Calculated properties

PBEsol run on Pb3S2Se (space group P-3m1, no. 164) finished: G_H = 32.06 GPa, Young's modulus (Voigt–Reuss–Hill average) = 81.19 GPa, C11 = 98.83 GPa, C12 = 30.09 GPa, C13 = 45.15 GPa